Simulation summary

| crystal | space group | theory | result |
|---|---|---|---|
| sodium protactinium tin telluride (Na₂PaSnTe₄) | P2/m | hybrid DFT (HSE06) | theoretical minimum direct band gap 1.17 eV |
| Li2SrMgCl6 | R3 | hybrid DFT (HSE06) | theoretical minimum direct band gap 6.89 eV; theoretical E_g (with SOC) 6.87 eV |
| FeSbSe | P2₁/c | GW (G0W0@r2SCAN) | theoretical minimum direct band gap 0.83 eV; spectral weight of the quasiparticle peak at the VBM 0.66; CBM quasiparticle weight Z 0.67; theoretical E_g (with SOC) 0.78 eV; theoretical direct gap E_g,dir with spin-orbit coupling included 0.82 eV |
| GdYF6 | P-6 | hybrid DFT (HSE06) | theoretical minimum direct band gap 10.01 eV |